Crystal, Symmetry, System, Method, Remark, Result
wurtzite GaN, -, "oxygen atom occupying a nitrogen lattice site paired with a nitrogen vacancy, defect charge of 0", r²SCAN, such values missed their lab check, "initial-state ΔBE(N 1s) vs. defect-free crystal (single atom at r = 2.7 Å from defect center) 0.10 eV; initial-state chemical shift of the N 1s binding energy with respect to the defect-free host, averaged over 2 atoms located 3.5 Å from the center of the defect 0.10 eV; initial-state ΔBE(N 1s) vs. defect-free crystal (single atom at r = 3.9 Å from defect center) 0.15 eV; initial-state chemical shift of the N 1s binding energy with respect to the defect-free host, averaged over 2 atoms located 4.1 Å from the center of the defect 0.06 eV; initial-state ΔBE(N 1s) vs. defect-free crystal (single atom at r = 4.4 Å from defect center) -0.18 eV; initial-state chemical shift of the N 1s binding energy with respect to the defect-free host, averaged over 2 atoms located 4.5 Å from the center of the defect 0.09 eV"
β-N4Si3, -, "phosphorus atom occupying a silicon lattice site paired with a phosphorus atom occupying a silicon lattice site, defect charge of -2", r²SCAN, such values missed their lab check, initial-state ΔBE(N 1s) vs. defect-free crystal (single atom at r = 1.6 Å from defect center) -2.03 eV; initial-state ΔBE(N 1s) vs. defect-free crystal (single atom at r = 1.7 Å from defect center) -1.12 eV; initial-state ΔBE(N 1s) vs. defect-free crystal (single atom at r = 2.1 Å from defect center) -3.33 eV; initial-state ΔBE(N 1s) vs. defect-free crystal (single atom at r = 2.2 Å from defect center) -1.49 eV; initial-state ΔBE(N 1s) vs. defect-free crystal (single atom at r = 2.7 Å from defect center) -0.24 eV; initial-state ΔBE(Si 2p) vs. defect-free crystal (single atom at r = 2.7 Å from defect center) -1.08 eV
wurtzite AlN, P63mc, "O on N's site next to a vacancy of N, charge 0", r²SCAN, such values missed their lab check, "initial-state chemical shift of the N 1s binding energy with respect to the defect-free host, averaged over 2 atoms located 4.7 Å from the center of the defect -0.18 eV"